First-principles data

r2SCAN+rVV10 gives triclinic C18H20CuN2O4 in P-1 a bulk modulus divided by modulus of rigidity of 2.45, a longitudinal elastic wave velocity (vl) of 3.51 km/s, a shear wave velocity of 1.80 km/s, an average sound velocity of 2.02 km/s, a Debye temperature of 293 K and a κ_min of 0.94 W m-1 K-1. hybrid DFT (HSE06) gives monoclinic ZrInCuS3 in P21/m a theoretical smallest direct band-gap energy Eg,dir of 1.38 eV and a theoretical band gap including spin-orbit coupling of 1.19 eV. DFT (r2SCAN) gives cubic GaRh2Li in Fm-3m a mean atoms-in-molecules (AIM) charge on Li of 0.84 e, a mean atoms-in-molecules (AIM) charge on Rh of -0.68 e and a mean atoms-in-molecules (AIM) charge on Ga of 0.51 e. DFT (r2SCAN) gives tetragonal Ir2MoTa in I4/mmm an ε2 at 0.5 eV excluding the intraband (Drude) term of 36, an ε2 at 0.75 eV excluding the intraband (Drude) term of 20, an ε2 at 1 eV excluding the intraband (Drude) term of 17, an ε2 at 1.25 eV excluding the intraband (Drude) term of 17, an ε2 at 1.5 eV excluding the intraband (Drude) term of 19 and an ε2 at 2 eV excluding the intraband (Drude) term of 29. r2SCAN+rVV10 gives In3Te2Se2 in C2/m a stiffness coefficient c46 of 5.1 GPa. hybrid DFT (HSE06) gives monoclinic YTbRb2S4 in P2/m (remark: 4f levels left out) a theoretical smallest direct band-gap energy Eg,dir of 3.21 eV. DFT (r2SCAN) gives Li2PdAuCd4 in P4/mmm an ε2 at 0.5 eV excluding the intraband (Drude) term of 43, an ε2 at 0.75 eV excluding the intraband (Drude) term of 23, an ε2 at 1 eV excluding the intraband (Drude) term of 22, an ε2 at 1.25 eV excluding the intraband (Drude) term of 13, an ε2 at 1.5 eV excluding the intraband (Drude) term of 7.3 and an ε2 at 2 eV excluding the intraband (Drude) term of 3.7. r2SCAN+rVV10 predicts that the 121Sb nuclear gamma resonance (NGR) spectrum of trigonal Fr3Sb2Cl9 in P-3m1 has a Sb isomer shift δ (vs. InSb) of -9.43 mm/s, a Sb quadrupole coupling constant of 2.52 mm/s, an electric field gradient Vzz at Sb of -5.74 ×10²¹ V/m² and a η of the EFG at Sb of 0.00. DFT (r2SCAN) predicts that Mg2Pt3In in P-3m1 has an absorption cross section per unit volume of a small sphere in water from 400 to 700 nm of 24 μm²/μm³ and an absorption cross section per unit volume of a small sphere in water from 700 to 1350 nm of 4.0 μm²/μm³. r2SCAN+rVV10 gives C10H18Cl4CoN2O2 in P-1 an electron effective mass for density of states calculations of 11 m_e, an effective density of states in the conduction band at 300 K of 9e+20 per cm³, a gap to the next-higher conduction band in the same spin channel of 0.00 eV, a ΔE from CBM to opposite-spin CBM of 1.16 eV, a DOS effective mass m*_DOS (holes) of 19 m_e and a NV (300 K) of 2e+21 per cm³. DFT (r2SCAN) gives orthorhombic ordered SrPdGa0.5Al0.5 in Ibam a N(EF) of 0.56 per eV per atom. r2SCAN shifted to the HSE06 gap gives orthorhombic LaCm3O4Cl4 in Amm2 a refractive index along the a axis at 589 nm of 2.05, a nb(589 nm) of 2.05 and a real part of the refractive index for E ∥ c at 589 nm of 2.02.